DFT results

- an O vacancy holding one H in amorphous In-W oxide (In:W = 5:1), mean over 3 sites with 3 In around the site: HSE06 hybrid DFT (remark: a learned potential made the glass; not checked against measurements; the RPA puts such levels lower in energy; single trapped electrons weren't searched, and may be lower in hybrids; some of its traps are shallow in r2SCAN, and may ionise in a larger cell) transition level below conduction band (+1/-1) -0.52 eV, transition level below conduction band (+1/-1, after any downhill hop at each charge) -0.71 eV
- O_i defect in amorphous In-Zn oxide, cation ratio In:Zn = 5:1, at a site where it relaxes in charge state 0 to a peroxide ion, with O–In bonds of 2.12 and 2.19 Å on one O and 2.18 and 2.42 Å on the other: HSE06 hybrid DFT (remark: a learned potential made the glass; not checked against measurements, and a related check on crystals missed; a single hole may be bound too weakly; one site in one model) transition level below conduction band (-1/-2) 0.91 eV, transition level above valence band (-1/-2) 1.07 eV
- S-substitutional H in freestanding ML 1T-PtS2: r²SCAN+rVV10 (remark: such values missed their lab check) transition level below conduction band (0/-1) 0.52 eV
- an O vacancy in amorphous In-Sn-Zn oxide (In:Sn:Zn = 4:1:1), mean over sites: HSE06 hybrid DFT (remark: a learned potential made the glass; not checked against measurements; the RPA puts such levels lower in energy; some of its traps are shallow in r2SCAN, and may ionise in a larger cell; leaves out sites that trap nothing; at some sites another trap is over 1 eV lower) transition level below conduction band (+2/0) -0.67 eV, transition level below conduction band (+2/0, after any downhill hop at each charge) -0.84 eV, transition level below conduction band (+2/0, with both charges kept at one site) -0.30 eV
- interstitial O in amorphous In-Ga-Zn-O with an In:Ga:Zn atomic ratio of 1:3:2, at a site where it rests at charge 0 as a peroxide ion, with O bonded to Ga at 1.94 Å, Ga at 2.12 Å, and O bonded to Zn at 2.02 Å, Ga at 2.16 Å, Zn at 2.19 Å: HISS (remark: a learned potential made the glass; not checked against measurements, and a related check on crystals missed; a single hole may be bound too weakly; one site in one model; a lower form of another sort isn't counted) transition level below conduction band (0/-1) 1.71 eV, transition level below conduction band (-1/-2) 2.52 eV, transition level above valence band (0/-1) 1.99 eV, transition level above valence band (-1/-2) 1.18 eV
- interstitial O2 molecule in a-InGaZnO of composition In:Ga:Zn = 4:2:3, at a site beside a void where it rests at charge 0 as a triplet O2 molecule, with O bonded to Zn at 2.32 Å, Zn at 2.37 Å, and O bonded to Zn at 2.23 Å: HSE06 hybrid DFT (remark: a learned potential made the glass; not checked against measurements, and a related check on crystals missed; one site in one model; includes a lasting rearrangement of the glass) transition level below conduction band (-1/-2) 0.25 eV
- an O vacancy holding one H in amorphous In-Ge oxide (In:Ge = 5:1), mean over sites: DD-PBE0 (remark: a learned potential made the glass; not checked against measurements; some of its traps are shallow in r2SCAN, and may ionise in a larger cell) transition level below conduction band (+1/-1) -0.55 eV, transition level below conduction band (+1/-1, after any downhill hop at each charge) -0.77 eV
- an O vacancy holding one H in amorphous Sn-Zn oxide (Sn:Zn = 2:1), mean over sites: r2SCAN meta-GGA (remark: a learned potential made the glass; not checked against measurements; the RPA puts such levels lower in energy; some of its traps are shallow in r2SCAN, and may ionise in a larger cell; at some sites another trap is over 1 eV lower) transition level below conduction band (+1/-1) -0.96 eV, transition level below conduction band (+1/-1, after any downhill hop at each charge) -1.17 eV